Calculated properties

According to DFT (PBEsol), neutral antisite Pd on the vanadium sublattice (site 2 of 7) in orthorhombic V13Pd3 (Amm2, orthorhombic) (32 atoms/cell) has a DOS within ~0.4 eV of EF of 0.977 states/eV per atom. At the rVV10 level, P substituting for S (site 4 of 4) in TaW3S8 (Imm2) (1 in 16) shows a DOS within ~0.4 eV of EF of 0.293 states/eV per atom.